Calculated properties

ZrSnPtSe3Te3 (space group Cm), +0.8% biaxial strain in the (100) plane / r2SCAN+D3(BJ) / calculated energy band gap 0.0 eV
C3H5N9 (space group P-1, triclinic), +1% (001) biaxial strain / HISS / calculated energy band gap 5.2 eV
Ca2PtAu (space group Amm2, orthorhombic), ε_[100] = +2.4%, uniaxial / vdW-DF2 / calculated energy band gap 0.0 eV
MgHg3S2Se2 (space group R-3m, rhombohedral) / HSE06 / calculated energy band gap 0.0 eV
CuAg6Bi2 (space group P-62m, hexagonal) / PBEsol / calculated energy band gap 0.0 eV
Ag5F4I (space group I4/m) / HSE06 / calculated energy band gap 1.5 eV
Co4Ga3Al (space group R-3m, rhombohedral), P = 1.5 GPa / HSE06 / calculated energy band gap 0.0 eV
InAl11O17 (space group P63/mmc), +2% biaxial strain in the (10-10) plane / HSE06 / calculated energy band gap 4.8 eV